Calculated properties

formula  method  result
one N adatom on pristine θ-TaN(0001) with Ta termination  rev-vdW-DF2  distance to the nearest Ta atom (at its lowest site) 2.03 Å; height above the clean surface's outermost atom (at its lowest site) 1.18 Å; Bader charge (at its lowest site) -1.41 e; magnitude of its Hirshfeld spin moment (at its lowest site) 0.00 μB
Ir/Ta(110), single adatom at a close-packed step  GGA-PBEsol  distance to the nearest Ta atom (at the step's foot) 2.42 Å; Bader charge (at the step's foot) -1.27 e; magnitude of its Hirshfeld spin moment (at the step's foot) 0.00 μB